Relaxed structures from a DFT study of these cases:
- an As dangling bond (backed by one Al, one Ga and one In) with added NH2 near the interface of Al2O3 on As-terminated In0.5Ga0.5As(001)
- an As dangling bond (backed by one Al, one Ga and one In) near the interface of Al2O3 on As-terminated In0.5Ga0.5As(001)

They can include metastable forms and reference structures, such as a clean host or a free molecule. Learned potentials proposed many of the starting structures, and made any amorphous part.

A periodic cell (Al58As56Ga24H5In24NO81), relaxed in r2SCAN:
249
Lattice="11.849 0 0 0 11.7451 0 -0.5169 -0.4714 31.2563" pbc="T T T"
As 0.92 0.726 0.221
As 4.131 4.698 0.209
As 7.951 2.072 0.257
As 8.111 7.733 0.258
As 10.635 4.814 0.403
H 5.239 5.719 0.419
As 0.658 6.483 0.508
As 3.458 9.339 0.638
As 9.595 9.691 0.647
In 11.791 2.739 1.569
In 5.78 8.707 1.562
Ga 2.635 11.453 1.606
In 5.71 2.923 1.691
Ga 8.516 -0.007 1.753
Ga 2.613 5.696 1.909
Ga 8.992 5.922 1.857
In 11.679 8.593 1.895
As 4.091 1.286 3.01
As 10.075 1.37 3.116
As 7.375 4.403 3.112
As 4.173 7.174 3.184
As 7.242 10.159 3.209
As 1.406 4.096 3.299
As 1.383 10.118 3.306
As 10.12 7.264 3.515
Ga 8.675 2.815 4.576
In 5.639 11.646 4.639
Ga 2.834 2.702 4.676
In 5.701 5.699 4.694
Ga 2.796 8.621 4.675
In 11.575 11.6 4.673
In 11.704 5.622 4.776
Ga 8.636 8.731 4.766
As 1.409 1.274 6.126
As 7.305 1.344 6.072
As 4.112 10.133 6.142
As 4.154 4.181 6.159
As 10.007 4.208 6.157
As 1.439 7.165 6.16
As 7.271 7.21 6.161
As 10.022 10.159 6.198
Ga 8.649 -0.109 7.59
In 5.746 2.747 7.643
In 11.658 2.754 7.595
Ga 2.777 5.678 7.591
Ga 8.655 5.73 7.597
In 11.648 8.634 7.608
In 5.702 8.684 7.644
Ga 2.743 11.563 7.622
As 4.122 1.28 9.094
As 10.037 1.305 9.053
As 1.392 4.247 9.058
As 7.309 4.268 9.087
As 4.11 7.154 9.053
As 10.025 7.18 9.075
As 1.383 10.104 9.09
As 7.318 10.165 9.079
Ga 2.752 2.778 10.52
Ga 8.7 2.791 10.503
In 11.607 5.68 10.534
Ga 2.743 8.592 10.521
Ga 8.674 8.685 10.542
In 11.619 11.582 10.537
In 5.737 -0.151 10.598
In 5.675 5.709 10.56
As 1.339 1.366 11.971
As 7.351 1.385 12.011
As 4.098 4.216 12.04
As 10.057 4.174 12.022
As 1.349 7.142 11.989
As 7.281 7.199 11.979
As 4.148 10.028 11.96
As 10.05 10.134 12.038
Ga 2.751 -0.179 13.257
Ga 8.635 5.676 13.359
Ga 8.73 -0.053 13.478
In 5.781 2.832 13.539
Ga 2.648 5.64 13.472
In -0.201 8.627 13.491
In -0.212 2.759 13.606
In 5.719 8.615 13.554
As 4.072 1.258 14.729
As 9.961 7.083 14.823
As 1.429 10.218 14.791
As 3.997 7.084 14.908
As 7.349 10.245 14.853
As 7.306 4.411 15.033
As 10.095 1.294 15.144
As 1.36 4.221 15.127
Ga 8.777 8.742 16.217
Ga 2.848 8.823 16.246
In 5.501 -0.217 16.299
Ga 2.76 2.515 16.402
Ga 8.638 2.883 16.446
In 11.494 5.747 16.474
In 5.516 5.716 16.563
In -0.089 11.474 16.58
N 8.392 -0.126 17.537
As 0.754 7.931 17.467
As 6.587 7.967 17.506
As 7.21 1.35 17.745
As 4.554 3.513 17.74
H 7.86 10.771 17.722
As 2.106 0.574 17.779
As 10.639 9.398 17.837
As 4.655 9.577 17.851
H 9.124 -0.089 18.244
As 9.971 4.496 18.259
H 1.07 7.649 18.923
Al 3.02 3.969 19.44
O 1.419 4.687 19.758
O 6.893 5.916 19.833
O 9.736 -0.282 19.884
Al -0.16 3.779 19.871
Al 6.935 7.863 19.908
O 0.02 1.996 19.988
Al 8.649 5.726 19.982
Al 1.585 1.077 20.078
Al 7.47 1.776 20.186
O 6.973 9.639 20.195
O 4.555 0.373 20.329
O 8.789 7.502 20.416
O 9.15 2.332 20.543
Al 10.457 1.081 20.58
O 2.762 2.51 20.633
O 3.835 5.182 20.559
Al 8.373 10.679 20.568
Al 5.665 10.848 20.643
O 6.108 2.821 20.724
Al 4.509 1.986 20.774
Al 5.488 5.769 20.881
O 7.17 0.192 20.952
Al 2.144 5.862 21.043
O 5.469 7.539 21.088
O 1.142 -0.088 21.29
O 2.651 7.54 21.411
O 11.153 3.893 21.604
O 8.746 4.976 21.615
O 0.399 6.417 21.604
Al 9.865 8.253 21.679
O -0.291 8.919 21.853
O 9.126 9.864 21.941
Al 9.347 3.345 22.034
Al 4.16 8.341 22.014
O 4.764 10.057 22.025
O 10.522 0.781 22.348
O 6.246 5.155 22.415
Al 1.1 7.88 22.39
Al 0.667 10.43 22.381
O 4.418 2.68 22.508
Al 6.19 3.353 22.476
O 1.998 4.788 22.508
Al 0.195 5.02 22.639
O 7.809 2.577 22.667
Al 2.726 3.231 22.78
Al 7.932 5.922 22.931
O 9.314 7.171 23.008
O 1.956 9.424 23.033
O 1.255 2.449 23.34
Al 9.755 10.848 23.268
Al 11.422 1.891 23.389
Al 4.813 10.996 23.59
O 5.908 0.766 23.748
O 10.111 3.047 23.703
O 4.12 7.739 23.72
O 11.435 10.737 23.845
O 8.484 0.03 24.033
Al 7.492 1.492 24.026
O 3.552 0.533 24.129
O 1.253 7.323 24.091
O 7.107 7.098 24.226
O 6.119 3.171 24.323
O -0.386 5.2 24.33
Al 4.654 1.957 24.448
O 8.315 4.883 24.402
O 6.152 10.028 24.386
O 3.243 3.318 24.635
Al 8.829 7.725 24.64
Al 2.6 8.588 24.566
O 9.082 9.449 24.574
Al 5.413 7.205 24.787
Al 9.966 4.344 24.929
O 3.785 9.986 24.858
Al 7.731 10.457 24.987
O -0.022 1.423 25.056
Al 6.689 4.636 25.126
Al 1.543 2.407 25.238
O 5.135 5.501 25.278
Al 0.839 6.108 25.326
Al -0.113 -0.272 25.422
Al 3.039 -0.282 25.684
O 7.916 1.681 25.819
Al 3.625 4.634 25.824
O 2.496 5.915 25.945
O 1.377 10.752 25.945
O 9.594 6.951 25.966
Al 5.333 9.861 26.005
O 2.477 1.315 26.299
O 4.96 1.975 26.273
O 0.997 3.702 26.259
O 5.342 8.103 26.323
O 2.256 8.447 26.326
O 10.325 0.042 26.494
O 9.871 3.479 26.468
Al 9.549 1.682 26.611
O 7.119 10.265 26.618
Al 6.573 2.332 26.783
O 6.828 4.096 26.77
O 0.318 6.72 26.912
O 4.428 11.122 26.893
Al 10.604 7.551 27.252
O 11.162 9.252 27.27
Al 1.156 9.56 27.347
O 3.536 3.865 27.462
Al 2.165 6.989 27.484
Al 3.52 2.045 27.552
Al 1.118 3.665 27.996
Al 10.639 10.823 28.002
Al 5.224 7.626 28.056
Al 9.709 3.714 28.325
O 3.853 6.532 28.257
Al 7.706 10.019 28.279
O 9.398 1.937 28.383
O 6.917 2.025 28.447
Al 6.771 4.853 28.363
O 6.607 6.589 28.427
O 8.429 8.465 28.372
O 0.482 11.134 28.376
O 1.87 2.139 28.632
O 11.37 4.109 28.701
O 1.701 5.303 28.71
O 1.788 8.45 28.666
O 9.065 11.116 28.738
Al 4.767 11.224 28.66
O 8.479 4.921 28.772
O 10.362 6.761 28.844
O 4.718 9.164 28.791
O 4.472 1.344 28.914
Al 3.636 4.898 28.989
O 6.561 11.173 29.032
Al 8.458 6.862 29.105
Al 8.019 0.809 29.225
O 5.442 4.105 29.235
O 2.99 11.044 29.197
Al 1.564 0.463 29.358
Al -0.066 5.739 29.36
Al 3.073 9.279 29.594
Al 5.685 2.361 29.721
H 9.512 9.422 30.477

A periodic cell (Al58As56Ga24H5In24NO81), relaxed in HSE06:
249
Lattice="11.849 0 0 0 11.7451 0 -0.5169 -0.4714 31.2563" pbc="T T T"
As 0.891 0.671 0.198
As 8.005 2.036 0.192
As 4.182 4.725 0.231
As 8.119 7.736 0.241
As 10.646 4.81 0.428
H 5.283 5.751 0.446
As 0.654 6.476 0.544
As 3.427 9.284 0.618
As 9.605 9.671 0.627
In 11.801 2.709 1.547
In 5.771 8.713 1.532
In 5.741 2.897 1.642
Ga 2.635 11.425 1.575
Ga 8.531 -0.019 1.717
Ga 2.633 5.695 1.909
Ga 8.993 5.911 1.859
In 11.677 8.592 1.895
As 4.112 1.268 2.975
As 10.087 1.349 3.103
As 7.38 4.371 3.096
As 4.191 7.176 3.181
As 7.249 10.148 3.181
As 1.414 4.076 3.278
As 1.391 10.104 3.299
As 10.125 7.259 3.511
Ga 8.688 2.792 4.567
In 5.649 11.631 4.615
Ga 2.85 2.681 4.651
In 5.71 5.679 4.672
Ga 2.802 8.608 4.674
In 11.583 11.582 4.661
In 11.714 5.605 4.752
Ga 8.635 8.721 4.757
As 1.421 1.253 6.111
As 7.31 1.322 6.068
As 4.17 4.162 6.145
As 10.025 4.193 6.146
As 7.275 7.185 6.148
As 4.13 10.121 6.133
As 1.44 7.144 6.156
As 10.037 10.141 6.193
In 5.758 2.735 7.636
In 11.675 2.734 7.574
Ga 2.789 5.655 7.583
Ga 8.667 5.711 7.588
In 11.656 8.614 7.607
In 5.711 8.66 7.627
Ga 2.757 11.548 7.614
Ga 8.661 11.614 7.588
As 10.063 1.289 9.046
As 4.131 7.131 9.05
As 4.141 1.262 9.091
As 1.403 4.216 9.051
As 7.32 4.253 9.091
As 10.038 7.157 9.078
As 1.396 10.086 9.09
As 7.325 10.13 9.074
Ga 2.768 2.755 10.522
Ga 8.721 2.769 10.498
In 11.618 5.645 10.52
Ga 2.765 8.572 10.518
Ga 8.678 8.652 10.549
In 11.642 11.572 10.536
In 5.694 5.7 10.57
In 5.753 11.569 10.582
As 1.357 1.345 11.993
As 7.367 1.355 11.999
As 10.081 4.145 12.032
As 4.127 4.188 12.042
As 1.361 7.106 11.968
As 7.294 7.171 12.025
As 4.185 10.005 11.965
As 10.06 10.122 12.025
Ga 2.791 -0.201 13.264
Ga 8.65 5.615 13.398
In -0.202 8.589 13.441
Ga 8.745 -0.07 13.476
In 5.811 2.799 13.532
Ga 2.666 5.613 13.456
In -0.19 2.748 13.628
In 5.742 8.615 13.593
As 4.14 1.217 14.743
As 1.426 10.16 14.738
As 9.982 7.072 14.818
As 4.008 7.061 14.892
As 7.394 10.254 14.917
As 1.375 4.22 15.14
As 7.342 4.312 15.082
As 10.1 1.272 15.173
Ga 8.766 8.668 16.241
Ga 2.86 8.815 16.211
In 5.545 -0.227 16.376
Ga 2.803 2.499 16.376
In 5.536 5.683 16.515
In 11.508 5.764 16.479
In -0.037 11.437 16.515
Ga 8.666 2.798 16.58
As 6.576 7.925 17.491
As 0.738 7.962 17.485
As 2.148 0.504 17.689
As 4.617 3.509 17.69
As 10.622 9.415 17.834
As 4.642 9.525 17.809
H 8.011 10.719 17.766
As 7.188 1.301 17.994
H 9.297 -0.13 18.094
As 9.971 4.537 18.254
N 8.354 11.419 18.423
H 1.044 7.675 18.939
Al 3.067 3.983 19.403
O 1.475 4.747 19.718
O 0.057 2.131 19.823
O 6.869 5.894 19.803
Al 1.572 1.119 19.93
Al -0.116 3.911 19.858
Al 6.919 7.869 19.912
Al 8.615 5.718 20.002
O 6.899 9.648 20.13
Al 8.377 10.691 20.315
O 4.587 0.343 20.403
Al 7.448 1.836 20.445
O 2.785 2.464 20.4
O 8.733 7.485 20.44
O 9.138 2.431 20.463
O 3.841 5.186 20.543
Al 10.562 1.346 20.617
O 9.952 -0.251 20.668
Al 5.724 10.861 20.744
O 5.996 2.818 20.79
Al 4.425 1.944 20.852
Al 5.483 5.759 20.858
O 7.229 0.174 21.016
Al 2.174 5.869 21.048
O 5.472 7.525 21.079
O 1.002 0.015 21.152
O 2.665 7.563 21.388
O 11.203 3.939 21.605
O 8.708 4.946 21.614
O 0.437 6.438 21.567
Al 9.746 8.292 21.753
O -0.361 8.921 21.796
O 8.905 9.81 21.917
Al 4.179 8.338 22.001
Al 9.384 3.344 22.086
O 4.773 10.044 22.051
Al 0.599 10.475 22.219
Al 1.081 7.94 22.312
O 10.432 1.401 22.398
O 6.197 5.146 22.398
O 4.281 2.7 22.542
Al 6.115 3.357 22.515
O 1.988 4.796 22.522
O 7.772 2.525 22.587
Al 9.733 11.305 22.565
Al 0.184 5.103 22.656
Al 7.858 5.901 22.907
O 1.893 9.514 22.931
O 9.261 7.115 23.031
Al 2.705 3.329 23.062
O 11.279 10.996 23.503
Al 11.345 2.255 23.587
O 1.237 2.494 23.569
Al 4.82 11.01 23.593
O 5.897 0.801 23.694
O 4.086 7.759 23.704
O 10.059 3.415 23.803
O 8.542 -0.061 23.856
Al 7.534 1.39 23.949
O 1.266 7.423 24.024
O 3.561 0.552 24.155
O 7.021 7.099 24.208
O 6.056 3.204 24.313
O 8.191 4.952 24.417
O -0.298 5.307 24.355
O 6.18 10.071 24.36
Al 4.661 1.951 24.495
Al 2.571 8.674 24.485
Al 8.756 7.548 24.7
O 3.268 3.34 24.775
Al 5.358 7.23 24.796
O 3.78 10.004 24.809
O 9.068 9.181 24.936
Al 7.85 10.353 24.894
Al 6.613 4.653 25.14
Al 9.902 4.738 25.093
Al -0.292 -0.286 25.193
O -0.277 1.529 25.195
O 5.085 5.538 25.336
Al 0.862 6.272 25.291
Al 1.468 2.365 25.414
Al 2.994 -0.311 25.653
O 7.995 1.696 25.689
O 1.239 10.767 25.742
Al 3.604 4.666 25.93
O 9.66 6.573 25.899
O 2.461 5.937 25.96
Al 5.395 9.901 25.98
O 2.217 8.492 26.25
O 5.001 1.928 26.29
O 5.332 8.14 26.326
O 10.241 -0.058 26.384
O 2.463 1.255 26.356
Al 9.699 1.73 26.445
O 0.99 3.647 26.412
O 9.851 3.589 26.471
O 7.137 10.325 26.551
Al 6.651 2.296 26.707
O 6.801 4.072 26.764
O 0.315 6.771 26.898
O 4.39 11.073 26.88
Al 10.54 7.498 27.236
O 11.134 9.194 27.233
Al 1.096 9.568 27.249
O 3.56 3.844 27.52
Al 2.142 7.047 27.458
Al 3.556 2.013 27.578
Al 10.641 10.799 27.883
Al 5.196 7.614 28.045
Al 1.1 3.61 28.124
O 3.812 6.522 28.242
O 8.489 8.362 28.192
Al 7.759 9.957 28.165
O 9.464 1.88 28.251
Al 9.697 3.68 28.286
O 0.493 11.115 28.276
O 6.978 1.961 28.371
Al 6.753 4.823 28.36
O 6.574 6.564 28.425
O 1.783 8.486 28.597
Al 4.79 11.167 28.639
O 1.907 2.096 28.692
O 9.105 11.032 28.7
O 11.34 4.049 28.787
O 8.459 4.886 28.774
O 1.675 5.247 28.791
O 10.354 6.698 28.831
O 4.703 9.137 28.808
O 4.525 1.289 28.908
Al 3.594 4.895 29.023
O 6.602 11.085 28.976
Al 8.078 0.741 29.121
Al 8.452 6.816 29.085
O 3.004 11.034 29.21
Al 1.56 0.408 29.336
O 5.477 4.044 29.263
Al -0.096 5.687 29.411
Al 3.049 9.275 29.57
Al 5.765 2.299 29.657
H 9.52 9.414 30.46

A periodic cell (Al58As56Ga24H5In24NO81), relaxed in HSE06:
249
Lattice="11.849 0 0 0 11.7451 0 -0.5169 -0.4714 31.2563" pbc="T T T"
As 0.893 0.671 0.198
As 8.005 2.036 0.192
As 4.183 4.724 0.231
As 8.121 7.737 0.24
As 10.648 4.81 0.428
H 5.284 5.75 0.445
As 0.656 6.477 0.543
As 3.429 9.285 0.618
As 9.606 9.672 0.627
In 11.802 2.709 1.547
In 5.772 8.713 1.532
In 5.743 2.897 1.642
Ga 2.636 11.425 1.576
Ga 8.532 -0.019 1.717
Ga 2.634 5.696 1.908
Ga 8.995 5.911 1.859
In 11.679 8.592 1.894
As 4.114 1.268 2.975
As 10.089 1.349 3.103
As 7.381 4.371 3.096
As 4.192 7.176 3.181
As 7.251 10.148 3.181
As 1.416 4.076 3.278
As 1.393 10.104 3.299
As 10.127 7.259 3.511
Ga 8.69 2.792 4.567
In 5.651 11.631 4.615
Ga 2.852 2.681 4.651
In 5.712 5.679 4.671
Ga 2.804 8.608 4.673
In 11.584 11.582 4.661
In 11.715 5.605 4.752
Ga 8.637 8.721 4.757
As 1.422 1.253 6.111
As 7.312 1.322 6.068
As 4.173 4.162 6.145
As 10.027 4.193 6.146
As 7.277 7.185 6.148
As 4.132 10.121 6.133
As 1.442 7.144 6.156
As 10.038 10.141 6.193
In 5.76 2.734 7.636
In 11.677 2.734 7.574
Ga 2.79 5.655 7.583
Ga 8.669 5.71 7.588
In 11.658 8.614 7.607
In 5.713 8.659 7.627
Ga 2.758 11.547 7.614
Ga 8.663 11.613 7.588
As 10.065 1.288 9.046
As 4.133 7.131 9.05
As 4.142 1.262 9.091
As 1.405 4.216 9.051
As 7.321 4.252 9.091
As 10.04 7.156 9.078
As 1.398 10.085 9.09
As 7.326 10.13 9.074
Ga 2.769 2.755 10.522
Ga 8.722 2.768 10.497
In 11.62 5.644 10.52
Ga 2.766 8.571 10.518
Ga 8.679 8.651 10.549
In 11.643 11.57 10.536
In 5.695 5.699 10.57
In 5.754 11.567 10.582
As 1.358 1.344 11.993
As 7.367 1.354 11.999
As 10.082 4.144 12.032
As 4.128 4.187 12.042
As 1.362 7.105 11.968
As 7.295 7.17 12.025
As 4.185 10.004 11.965
As 10.061 10.121 12.025
Ga 2.791 11.543 13.264
Ga 8.65 5.614 13.398
In -0.202 8.589 13.441
Ga 8.746 -0.071 13.476
In 5.812 2.798 13.531
Ga 2.666 5.612 13.457
In -0.189 2.747 13.627
In 5.743 8.613 13.593
As 4.14 1.217 14.743
As 1.426 10.16 14.739
As 9.982 7.072 14.818
As 4.007 7.06 14.892
As 7.394 10.254 14.916
As 1.375 4.22 15.14
As 7.342 4.312 15.082
As 10.101 1.271 15.172
Ga 8.764 8.667 16.242
Ga 2.859 8.814 16.212
In 5.543 -0.228 16.375
Ga 2.803 2.499 16.377
In 5.536 5.682 16.515
In 11.507 5.764 16.479
In -0.038 11.437 16.516
Ga 8.666 2.798 16.579
As 6.575 7.925 17.491
As 0.736 7.962 17.486
As 2.147 0.505 17.689
As 4.616 3.509 17.691
As 10.62 9.416 17.835
As 4.641 9.525 17.81
H 8.008 10.718 17.765
As 7.187 1.3 17.991
H 9.294 -0.131 18.091
As 9.97 4.538 18.255
N 8.352 11.418 18.422
H 1.041 7.676 18.94
Al 3.066 3.984 19.404
O 1.474 4.748 19.719
O 0.056 2.131 19.824
O 6.868 5.895 19.804
Al 1.571 1.119 19.93
Al -0.117 3.911 19.859
Al 6.918 7.869 19.913
Al 8.614 5.718 20.002
O 6.898 9.648 20.13
Al 8.377 10.691 20.315
O 4.587 0.344 20.402
Al 7.446 1.835 20.44
O 2.784 2.465 20.4
O 8.732 7.486 20.441
O 9.135 2.431 20.463
O 3.84 5.187 20.544
Al 10.559 1.348 20.616
O 9.952 -0.25 20.668
Al 5.723 10.861 20.744
O 5.996 2.818 20.79
Al 4.424 1.945 20.852
Al 5.482 5.759 20.859
O 7.228 0.175 21.014
Al 2.173 5.869 21.049
O 5.471 7.525 21.08
O 1.003 0.014 21.152
O 2.664 7.563 21.389
O 11.202 3.94 21.605
O 8.707 4.947 21.615
O 0.436 6.438 21.568
Al 9.745 8.292 21.753
O 11.487 8.921 21.796
O 8.904 9.811 21.916
Al 4.178 8.339 22.001
Al 9.382 3.344 22.087
O 4.772 10.045 22.051
Al 0.599 10.476 22.218
Al 1.08 7.941 22.313
O 10.43 1.402 22.397
O 6.196 5.146 22.398
O 4.281 2.7 22.541
Al 6.115 3.356 22.515
O 1.987 4.797 22.523
O 7.773 2.527 22.59
Al 9.733 11.306 22.564
Al 0.183 5.104 22.657
Al 7.857 5.901 22.908
O 1.892 9.514 22.932
O 9.26 7.116 23.031
Al 2.704 3.33 23.062
O 11.279 10.997 23.502
Al 11.344 2.256 23.587
O 1.237 2.494 23.568
Al 4.819 11.011 23.593
O 5.897 0.802 23.694
O 4.085 7.76 23.705
O 10.059 3.416 23.804
O 8.541 -0.061 23.856
Al 7.534 1.39 23.949
O 1.265 7.424 24.025
O 3.56 0.552 24.156
O 7.02 7.099 24.208
O 6.054 3.205 24.314
O 8.19 4.952 24.417
O -0.3 5.309 24.356
O 6.179 10.071 24.36
Al 4.66 1.951 24.495
Al 2.57 8.674 24.486
Al 8.755 7.548 24.701
O 3.267 3.341 24.775
Al 5.356 7.231 24.796
O 3.78 10.004 24.81
O 9.068 9.181 24.935
Al 7.85 10.353 24.893
Al 6.612 4.654 25.14
Al 9.901 4.738 25.094
Al -0.292 -0.286 25.193
O -0.278 1.529 25.195
O 5.083 5.539 25.336
Al 0.86 6.274 25.292
Al 1.468 2.365 25.413
Al 2.993 -0.311 25.653
O 7.994 1.696 25.689
O 1.239 10.767 25.742
Al 3.603 4.667 25.929
O 9.658 6.573 25.899
O 2.459 5.937 25.96
Al 5.394 9.901 25.98
O 5 1.928 26.29
O 5.332 8.14 26.326
O 2.216 8.492 26.251
O 10.241 -0.058 26.384
O 2.462 1.255 26.356
Al 9.699 1.73 26.445
O 0.99 3.647 26.412
O 9.85 3.589 26.471
O 7.137 10.324 26.551
Al 6.65 2.296 26.707
O 6.8 4.073 26.763
O 0.313 6.772 26.899
O 4.39 11.074 26.88
Al 10.537 7.5 27.237
O 11.133 9.195 27.233
Al 1.095 9.568 27.25
O 3.559 3.844 27.521
Al 2.14 7.046 27.459
Al 3.555 2.013 27.578
Al 10.641 10.8 27.883
Al 5.195 7.614 28.045
Al 1.1 3.611 28.124
O 3.812 6.522 28.242
O 8.492 8.361 28.19
Al 7.76 9.956 28.164
O 9.464 1.88 28.251
Al 9.696 3.68 28.286
O 0.492 11.115 28.276
O 6.978 1.961 28.371
Al 6.753 4.823 28.359
O 6.573 6.564 28.425
O 1.782 8.486 28.598
Al 4.79 11.167 28.639
O 1.907 2.097 28.692
O 9.105 11.031 28.7
O 11.34 4.05 28.787
O 8.458 4.886 28.774
O 1.675 5.248 28.79
O 10.354 6.698 28.832
O 4.703 9.138 28.808
O 4.525 1.289 28.908
Al 3.594 4.896 29.023
O 6.603 11.085 28.975
Al 8.077 0.741 29.121
Al 8.452 6.816 29.085
O 3.004 11.034 29.21
Al 1.56 0.408 29.335
O 5.477 4.044 29.262
Al -0.096 5.688 29.41
Al 3.049 9.275 29.57
Al 5.765 2.299 29.656
H 9.52 9.415 30.459
